Calculated properties

1. the gas-phase abstraction Cu(Me-amd) + O → Cu(CH3NC(CH3)NCH2) + OH, Me-amd: N,N'-dimethylacetamidinate: ωB97X-D3(BJ) Hirshfeld charge of Cu in the first product 0.34 e, distance between the newly bonded O and H atoms in the second product 0.98 Å, Mayer's bond order for the new oxygen-hydrogen bond in the second-listed product 0.99, Hirshfeld charge of the oxygen atom in the second product -0.17 e